Computed values

r2SCAN+rVV10 predicts that tetragonal BaAg2SiTe4 (I-42m) has an E_f of -0.61 eV atom⁻¹. r2SCAN predicts that CuAg2Zn3 (P4/mmm) has an E_f of -0.06 eV atom⁻¹.